| Formula | Symmetry | System | Method | Average C–O bond length over 2 bonds to the defect C [Å] |
|---|---|---|---|---|
| ordered Hf₀.₅Zr₀.₅O₂ | Pc | Y_Zr-C_O, C1-symmetry defect of charge +2 at a 4-fold coordinated oxygen site, polar orthorhombic structure with alternating (001) layers of hafnium and zirconium | HSE06 at r2SCAN's lattice | 1.381 |